First-principles data

According to PBEsol, the (100) surface plane of tetragonal LuAgTe2 (lutetium silver telluride) (space group P-421m) (film thickness 3.4 Å) has an ionization energy of 5.07 eV.
According to r²SCAN+D3(BJ), monoclinic AgCaTeI (space group C2/m) has an electron effective mass of 0.31 electron masses.
According to BLYP, the (001) surface plane of monoclinic Hf2CoNi6 intermetallic (space group C2/m) (film thickness 17.8 Å) has a density of states within about 0.2 eV of the Fermi level of 1.064 states/eV per atom, a spin polarisation near the Fermi level of -22.08 % and a largest spin moment on one atom of 0.748 μB.
According to HSE06, P at the Se position (site 1 of 2) in monoclinic Ga2Ag2Se3Te (space group C2) (1 out of 12) (remark: doubtful: a missing or small moment may come from starting with too little spin, or none) has a calculated widest gap near the Fermi level of 1.179 eV and a calculated gap between filled and empty levels of 0.000 eV.
According to TASK, DyTlSe2 (space group R-3m) has a calculated band gap of 0.00 eV.
At the r2SCAN level, W at the Mo position (site 2 of 2) in hexagonal K2Mo3As3 (potassium molybdenum arsenide) (space group P-6m2) (1 out of 12) shows a substitution energy of 0.36 eV.
At the BEEF-vdW level, a neutral interstitial O atom in tetragonal Zn4Sr2GeSi3 (space group P-4m2) (supercell of 30 atoms) shows a density of states within about 0.4 eV of the Fermi level of 0.198 states/eV per atom.
At the PBEsol level, the (100) surface plane of tetragonal Co2NiCu intermetallic (space group I-4m2) (film thickness 3.5 Å) shows a density of states within about 0.2 eV of the Fermi level of 1.220 states/eV per atom, a spin polarisation near the Fermi level of -67.02 % and a largest spin moment on one atom of 1.734 μB.